Simulation summary

## HfNbAl₆ (C2/m)
r²SCAN results
electronic density of states near the Fermi level (within about 0.4 eV): 0.255 states/eV per atom

## GaAl₄P₅ (I4̄m2), (1 0 0) surface plane, film thickness 7.8 Å
HSE results
calculated E_g: 2.15 eV

## dicopper tin trisulfide (Cc), (0 1 0) surface plane, film thickness 17.2 Å
GGA-PBE results
calculated minimum vertical band gap: 0.189 eV

## In₄GaP₄As (Cm)
HSE06@PBE results
calculated minimum vertical band gap: 1.196 eV